Simulation summary

LDA gives a neutral zinc vacancy (VZn) in AlB2-type ScZn₂ (36-atom supercell, Sc-rich conditions) a formation energy of 1.3 eV.
r²SCAN+D3(BJ) gives a neutral tellurium vacancy (VTe) in Zn₃S₂Te (Imm2) (30-atom cell, chemical potentials of the pure elements) a formation energy of 2.8 eV.
optB86b-vdW gives a neutral selenium vacancy (VSe) (site 3 of 7) in NbW₃Se₇Te (P3m1) (48-atom cell, chemical potentials of the pure elements) (remark: doubtful: it includes the strain energy of another functional's geometry) a formation energy of 3.5 eV.
MACE-MPA-0 (machine-learned potential) gives a neutral C vacancy in SnGe2C (P-6m2) (32-atom cell, from the pure elements) a formation energy of -1.1 eV.